[EAM (force field)] AuAgCu₂ in No. 123: lowest optical phonon at the zone centre (negative if imaginary) = 91.60 cm⁻¹
[GFN1-xTB (tight binding)] ordered Si₀.₁₂₅Ge₀.₈₇₅ in No. 38: lowest optical phonon at the zone centre (negative if imaginary) = 48.41 cm⁻¹
[PBE+U+SOC] LiCuClBr in No. 156: lowest optical phonon at the zone centre (negative if imaginary) = 42.55 cm⁻¹
[BLYP] CaZrSb₂ in No. 166: lowest optical phonon at the zone centre (negative if imaginary) = 99.67 cm⁻¹